Computed values

PBEsol predicts that AuBa2P (R3m, no. 160) has a Voigt–Reuss–Hill shear modulus of 13.75 GPa, a modulus of elasticity (Hill average) of 35.63 GPa, an elastic constant C11 of 46.12 GPa, an elastic constant C12 of 22.32 GPa and an elastic constant C13 of 19.70 GPa.
rVV10 predicts that AlGa5Te6 (Cm, no. 8) (remark: doubtful: it relaxed to a cell whose proportions differ from the given one's by over 8%) has a Voigt–Reuss–Hill shear modulus of 14.85 GPa, a modulus of elasticity (Hill average) of 37.44 GPa, a highest Γ-point phonon frequency of the simulation cell of 351.6 cm⁻¹, a mixing enthalpy with respect to R-3m GaTe and R-3m AlTe of -3.964 meV per atom and a ν_VRH of 0.260.
PET-OMAD-S (machine-learned potential) gives CdHg2Zn2Te5 (C2) a Voigt–Reuss–Hill shear modulus of 16.12 GPa, a modulus of elasticity (Hill average) of 43.01 GPa, a ν_VRH of 0.334, an aggregate compressional wave velocity VP of 3.101 km/s, an isotropic aggregate VS of 1.549 km/s and a ΘD (elastic) of 163.5 K.
SevenNet-0+D3(BJ) (machine-learned potential) predicts that Cl4FHLa2 (C2/m, no. 12) (remark: doubtful: it relaxed to a cell whose proportions differ from the given one's by over 8%) has a Voigt–Reuss–Hill shear modulus of 17.36 GPa, a modulus of elasticity (Hill average) of 44.71 GPa, a highest Γ-point phonon frequency of the simulation cell of 1239 cm⁻¹, a mixing enthalpy with respect to P63/mmc LaHCl2 and P63/mmc LaFCl2 of 4.770 meV per atom and a ν_VRH of 0.288.
MACE-MPA-0 (machine-learned potential) predicts that Zr3Ti3CoSe2 (P-62m) has a Voigt–Reuss–Hill shear modulus of 59.16 GPa, a modulus of elasticity (Hill average) of 156.2 GPa, an elastic constant C11 of 193.5 GPa, an elastic constant C12 of 99.71 GPa, an elastic constant C13 of 122.5 GPa and an elastic constant C33 of 248.4 GPa.
SevenNet-0 (machine-learned potential) gives Sc4P2SbAsO16 (Immm) a Voigt–Reuss–Hill shear modulus of 97.22 GPa, a modulus of elasticity (Hill average) of 248.2 GPa, a highest Γ-point phonon frequency of the simulation cell of 818.7 cm⁻¹, a mixing enthalpy with respect to Cmmm Sc2PSbO8 and Cmmm Sc2PAsO8 of 4.409 meV per atom, a ν_VRH of 0.277 and an aggregate compressional wave velocity VP of 8.331 km/s.
Stillinger-Weber (force field) gives CdS2Se3Zn4 (Imm2, no. 44) a Voigt–Reuss–Hill shear modulus of 33.57 GPa, a modulus of elasticity (Hill average) of 87.15 GPa, a ν_VRH of 0.298, an aggregate compressional wave velocity VP of 4.853 km/s, an isotropic aggregate VS of 2.603 km/s and a ΘD (elastic) of 306.0 K.
PBEsol gives AlMgSbTe (Cm, no. 8) a Voigt–Reuss–Hill shear modulus of 18.45 GPa, a modulus of elasticity (Hill average) of 48.58 GPa, a ν_VRH of 0.316, an aggregate compressional wave velocity VP of 4.146 km/s, an isotropic aggregate VS of 2.150 km/s and a ΘD (elastic) of 227.4 K.
PET-MAD-S 1.6 (machine-learned potential) gives C5Ta6 (C2/m, no. 12) a Voigt–Reuss–Hill shear modulus of 118.7 GPa, a modulus of elasticity (Hill average) of 302.2 GPa, a highest Γ-point phonon frequency of the simulation cell of 647.1 cm⁻¹, a ν_VRH of 0.273, an aggregate compressional wave velocity VP of 5.135 km/s and an isotropic aggregate VS of 2.870 km/s.
MACE-MPA-0 (machine-learned potential) predicts that C9Ca9Se2Te (P-62m, no. 189) has a Voigt–Reuss–Hill shear modulus of 31.38 GPa, a modulus of elasticity (Hill average) of 81.01 GPa, a highest Γ-point phonon frequency of the simulation cell of 1574 cm⁻¹, a mixing enthalpy with respect to P-6m2 Ca3SeC3 and P-6m2 Ca3TeC3 of 0.776 meV per atom, a ν_VRH of 0.291 and an aggregate compressional wave velocity VP of 5.899 km/s.
MACE-MPA-0 (machine-learned potential) gives Ag2Al7Y3 (R-3m, no. 166) a Voigt–Reuss–Hill shear modulus of 47.45 GPa, a modulus of elasticity (Hill average) of 119.5 GPa, an elastic constant C11 of 146.8 GPa, an elastic constant C12 of 47.91 GPa, an elastic constant C13 of 50.22 GPa and an elastic constant C33 of 154.5 GPa.
PBEsol gives AsCdPPb (Cc, no. 9) a Voigt–Reuss–Hill shear modulus of 21.57 GPa, a modulus of elasticity (Hill average) of 56.92 GPa, a ν_VRH of 0.319, an aggregate compressional wave velocity VP of 3.584 km/s, an isotropic aggregate VS of 1.846 km/s and a ΘD (elastic) of 202.9 K.
PBEsol predicts that In5As2Sb3 (Imm2) has a Voigt–Reuss–Hill shear modulus of 22.54 GPa, a modulus of elasticity (Hill average) of 58.31 GPa, a ν_VRH of 0.293, a hardness (Vickers, empirical estimate) of 3.404 GPa, an aggregate compressional wave velocity VP of 3.688 km/s and an isotropic aggregate VS of 1.995 km/s.
PET-OMAD-S (machine-learned potential) predicts that MgRh2Ta (I4/mmm, no. 139) has a Voigt–Reuss–Hill shear modulus of 77.61 GPa, a modulus of elasticity (Hill average) of 205.7 GPa, an elastic constant C11 of 281.2 GPa, an elastic constant C12 of 128.5 GPa, an elastic constant C13 of 171.5 GPa and an elastic constant C33 of 261.2 GPa.
PET-MAD-S 1.6 (machine-learned potential) predicts that PdAuSn6Sb2 (C2) has a Voigt–Reuss–Hill shear modulus of 10.29 GPa, a modulus of elasticity (Hill average) of 28.95 GPa, a ν_VRH of 0.407, an aggregate compressional wave velocity VP of 2.819 km/s, an isotropic aggregate VS of 1.115 km/s and a ΘD (elastic) of 128.2 K.
PET-OMAD-S (machine-learned potential) gives K5P2Rb (P3m1, no. 156) a Voigt–Reuss–Hill shear modulus of 6.12 GPa, a modulus of elasticity (Hill average) of 15.97 GPa, an elastic constant C11 of 23.37 GPa, an elastic constant C12 of 13.08 GPa, an elastic constant C13 of 5.84 GPa and an elastic constant C33 of 26.87 GPa.
PBEsol predicts that AlCoRuTi (F-43m, no. 216) has a Voigt–Reuss–Hill shear modulus of 125.7 GPa, a modulus of elasticity (Hill average) of 315.9 GPa, an elastic constant C11 of 391.9 GPa, an elastic constant C12 of 129.4 GPa, an elastic constant C44 of 122.0 GPa and a ν_VRH of 0.257.
PBEsol gives AlHPRb (P63mc, no. 186) a Voigt–Reuss–Hill shear modulus of 26.03 GPa, a modulus of elasticity (Hill average) of 64.37 GPa, an elastic constant C11 of 88.00 GPa, an elastic constant C12 of 33.93 GPa and an elastic constant C13 of 19.82 GPa.
MACE-MPA-0 (machine-learned potential) predicts that AuIn2NiPd (P3m1, no. 156) has a Voigt–Reuss–Hill shear modulus of 26.91 GPa, a modulus of elasticity (Hill average) of 73.43 GPa, an elastic constant C11 of 126.6 GPa, an elastic constant C12 of 83.98 GPa, an elastic constant C13 of 52.47 GPa and an elastic constant C33 of 182.5 GPa.
MACE-MPA-0 (machine-learned potential) gives Ag6Al4CuNi5 (Fmm2, no. 42) a Voigt–Reuss–Hill shear modulus of 34.91 GPa, a modulus of elasticity (Hill average) of 95.51 GPa, a highest Γ-point phonon frequency of the simulation cell of 304.5 cm⁻¹, a mixing enthalpy with respect to Pmm2 Cu3Ag3Al2 and Pmm2 Ni3Ag3Al2 of -3.168 meV per atom, a ν_VRH of 0.368 and an aggregate compressional wave velocity VP of 4.559 km/s.
PET-OMat-S (machine-learned potential) gives BaNiO4Sr (Cmcm, no. 63) a Voigt–Reuss–Hill shear modulus of 41.86 GPa, a modulus of elasticity (Hill average) of 108.4 GPa, a highest Γ-point phonon frequency of the simulation cell of 463.2 cm⁻¹, a mixing enthalpy with respect to I4/mmm Ba2NiO4 and I4/mmm Sr2NiO4 of 15.60 meV per atom, a ν_VRH of 0.294 and an aggregate compressional wave velocity VP of 5.027 km/s.
PET-OMat-S (machine-learned potential) gives Ni5Pt6Zn (Immm, no. 71) a Voigt–Reuss–Hill shear modulus of 77.12 GPa, a modulus of elasticity (Hill average) of 205.4 GPa, a ν_VRH of 0.332, an aggregate compressional wave velocity VP of 4.423 km/s, an isotropic aggregate VS of 2.220 km/s and a ΘD (elastic) of 311.1 K.
SevenNet-l3i5 (machine-learned potential) predicts that Rh5SiTi2 (Pbam, no. 55) has a Voigt–Reuss–Hill shear modulus of 55.31 GPa, a modulus of elasticity (Hill average) of 152.1 GPa and a ν_VRH of 0.375.
PET-OMat-S (machine-learned potential) gives C2N2Nb3Zr (P4/mmm, no. 123) a Voigt–Reuss–Hill shear modulus of 146.2 GPa, a modulus of elasticity (Hill average) of 371.5 GPa, an elastic constant C11 of 469.3 GPa, an elastic constant C12 of 243.1 GPa, an elastic constant C13 of 123.7 GPa and an elastic constant C33 of 511.0 GPa.